{"formula": "H1 Li1 O1", "sg": "P4/nmm", "case": "ion: Li, by: vacancy, directions: 1", "xc": "r2SCAN (on a learned potential's structures, which DFT didn't relax again where its forces were small, with any size correction from that potential's own relaxations)", "Li vacancy migration barrier [eV]": 0.41}